tetragonal BaRhAl6 (#123) / rSCAN / density of states within about 0.2 eV of the Fermi energy 0.362 states/eV per atom
ZnZr2Sn (I4/mmm), on the lattice of MgZr2Sn / LDA / density of states within about 0.2 eV of the Fermi energy 0.615 states/eV per atom / ⟨vF⟩ 4.607 10⁵ m/s